Task: estimate the transition-state theory on rev-vdW-DF2//r2SCAN+rVV10 (no better than guessing on published processes) result for the initial uptake of HfCl4 after the inhibitor butylphosphonic acid (100 Pa; a layer with a one-molecule gap in each cell wherever it stays) on non-crystalline MoO$_3$ bearing 4.1 surface OH per nm² as a stand-in for the native oxide of Mo metal in comparison with non-crystalline SiO$_2$ bearing 4.1 surface OH per nm² (10 Pa precursor partial pressure) (remark: this method missed its lab check on sticking probabilities; first steps on ideal surfaces, not a film's selectivity; one patch of a glass that a learned potential made; the slab has a lower form; this approach missed its lab check on selectivity; uptake on SiO2 may be too high; uptake on oxidised Mo is rough).
Answer: log₁₀ of the uptake-rate ratio of oxidized Mo to SiO$_2$ at 150 °C 0.0, log₁₀ of the uptake-rate ratio of oxidized Mo to SiO$_2$ at 250 °C -0.1 and log₁₀ of the uptake-rate ratio of oxidized Mo to SiO$_2$ at 350 °C -0.4